First-principles data

- monoclinic HfO2 in P21/c, Ca on Hf's site next to N on O's site: PBE0 (remark: the host may rearrange around Ca_Hf–N_O(+5); Ca_Hf–N_O(+5) may not be converged; the host may rearrange around Ca_Hf(0); N_O(+5) may not be converged) pairing energy (Ca_Hf^0 + N_O^+5 → (Ca_Hf–N_O)^+5, positive if bound) 1.50 eV